r2SCAN gives copper rhodium oxide (CuRh2O4) [I41/amd] a bulk modulus K of 176 GPa. r2SCAN predicts that the (101) surface of Al2CS [I-42d] (remark: may be polar) has a γ_surf of 1.83 J/m². rev-vdW-DF2 gives niobium telluride (Nb3Te2) [I4/mmm] an enthalpy of formation of -0.34 eV/atom. r2SCAN+rVV10 predicts that a (112)-oriented SiTe2 surface [I-42d] has a γ_surf of 0.53 J/m². r2SCAN gives Bi24Sb2O41 [P222] a crystallographic density D_x of 8.87 g/cm³, an energy above the lowest-energy combination of other phases of 35 meV/atom and a cohesive energy of 3.93 eV/atom. r2SCAN predicts that Na2CdGeO4 [I-4] has a crystallographic density D_x of 4.22 g/cm³, an energy above the lowest-energy combination of other phases of 17 meV/atom and a cohesive energy of 4.07 eV/atom. HSE06 predicts that Zn2TeS [I-42d] has a calculated direct band gap of 2.51 eV. harmonic phonons in HSE06 (as a correction to r2SCAN's) gives 3R-CuAlO2 a mean phonon wavenumber at the HSE06 level of 417.5 cm-1, a HSE06 zero-point energy of 77.6 meV/atom, a minimum phonon frequency over cell-doubling q-points from HSE06 (negative values denote imaginary frequencies) of 71 cm-1 and a HSE06 phonon cutoff frequency ω_max of 886 cm-1. r2SCAN+U gives bismuth cadmium manganese oxide (Bi2CdMnO6) [C2/c] (remark: the magnetic order is undecided) a maximum local magnetic moment of 2.66 μ_B, a spontaneous magnetization of 0.27 T and an energy advantage of parallel spin alignment over the best alternative arrangement of 0.0 meV per magnetic atom. r2SCAN gives Sc3AsTe2 [R-3m] a net magnetization of 0.00 μ_B/atom. r2SCAN+rVV10 predicts that gallium telluride (Ga7Te10) [R32] has a max. AOFM for longitudinal acoustic waves of 213.71 10⁻¹⁵ s³/kg, a maximum Brillouin figure of merit n⁷p²/(ρv) of 2673 10⁻⁹ m² s/kg, a pressure derivative of the average refractive index (dn/dP) of 79.12 10⁻³ per GPa and a maximum stress-optic coefficient of 25.34 per TPa. r2SCAN+rVV10 gives the Co-Pt compound Co13Pt3 [P-6m2] an enthalpy of formation of -0.05 eV/atom. r2SCAN predicts that Hf9W4Co [P63/mmc] has a mean atomic volume of 19.6 Å3/atom. r2SCAN predicts that cubic CaZrF6 has a crystallographic density D_x of 2.62 g/cm³, an energy above the lowest-energy combination of other phases of 38 meV/atom and a cohesive energy of 5.74 eV/atom. r2SCAN gives barium aluminum oxide (BaAl12O19) [P63mc] a net magnetization of 0.00 μ_B/atom. HSE06 predicts that foordite (SnNb2O6) has a calculated direct band gap of 2.77 eV, a calculated fundamental gap including spin–orbit effects of 2.65 eV, a crystallographic density D_x of 5.69 g/cm³ and an energy above the lowest-energy combination of other phases of -7 meV/atom. Measurements on it find an optical gap of 2.3 eV (powder, diffuse reflectance).